First-principles data

At the DFT-HSE06 level, LaTiPt₂Zn intermetallic (I-4m2) (biaxial ε∥ = +0.75%, (100) plane) shows a cell volume per atom of 19.9 A^3/atom.

According to DFT-PBEsol, Ta₃Mn₂Fe intermetallic (P4/mmm) has a lowest optical-branch frequency at the BZ center (negative for an imaginary mode) of 80.14 cm^-1.

At the r²SCAN+D4 level, InAl3Sb2As2 (Cm) (-0.8% biaxial strain in the (010) plane) shows an E(ε) − E(0) of 1.380 meV per atom and a ⟨σ∥⟩ (tension positive) of -1.026 GPa.

According to GAM, CuN₂Sb (I-42d) has a bulk modulus B0 of 103 GPa.